Simulation summary

## C₄₉-TiSi₂ on top of Si(001)
r2SCAN results
interface energy: 1.61 J/m²

## GdSi on GaP(001)
r2SCAN results
interface energy: -0.373 J/m²

## Y₃Si₅ on top of BeTe(110)
r2SCAN results
interface energy: -0.242 J/m²

## Ca on top of BP(110)
r2SCAN results
interface energy: -1.67 J/m²

## Ru on top of InAlAs₂(110)
r2SCAN results
interface energy: 1.10 J/m²

## K on top of InGaAs₂(001)
r2SCAN results
interface energy: -0.424 J/m²

## Ti₂AlC on top of InAs(110)
r2SCAN results
interface energy: -0.189 J/m²

## PtSi on Si(111)
r2SCAN results
interface energy: 0.818 J/m²

## PdIn on top of ZnS(001)
r2SCAN results
interface energy: 0.817 J/m²

## TiSi on top of Si(110)
r2SCAN results
interface energy: 1.39 J/m²

## Ru on top of BAs(001)
r2SCAN results
interface energy: 1.31 J/m²

## Gd₃Si₅ on top of InP(110)
r2SCAN results
interface energy: -0.0571 J/m²

## Ti₅Si₃ on top of Si(001)
r2SCAN results
interface energy: 1.03 J/m²

## VSi2 on Ge(110)
r2SCAN results
interface energy: 1.60 J/m²

## Ti₂AlC on top of In₂AsP(001)
r2SCAN results
interface energy: -0.250 J/m²

## TiC on top of InP(001)
r2SCAN results
interface energy: 0.715 J/m²

## Tb on In2AsP(001)
r2SCAN results
interface energy: -3.70 J/m²

## Ni₂Si on top of BeTe(001)
r2SCAN results
interface energy: 1.72 J/m²

## Sc₃Si₅ on top of AlSb(110)
r2SCAN results
interface energy: 0.615 J/m²

## Al on top of CdSe(0001̄)
r2SCAN results
interface energy: 0.284 J/m²

## CoSi on InGaAs2(110)
r2SCAN results
interface energy: 1.67 J/m²

## Cd on InP(110)
r2SCAN results
interface energy: 0.518 J/m²

## Ru₂Si on top of GaP(001)
r2SCAN results
interface energy: 0.684 J/m²

## Gd on GaP(001)
r2SCAN results
interface energy: -2.84 J/m²